Calculated properties

Within HSE06 on r2SCAN geometries, an O atom (bonded to 2 In and 1 Zn; 3.59 Å from the defect) at an O vacancy holding one H (charge +1; as H on metal; the missing O was bonded to 1 In, 1 Ga and 1 Zn; nearest metals In at 1.9 Å, Ga at 2.3 Å, Zn at 2.4 Å, In at 2.8 Å and In at 3.4 Å) in am-InGaZnO4 (remark: such values missed their lab check; a learned potential made the glass) is found to have a quadrupole coupling C_Q of ¹⁷O of 5.15 MHz.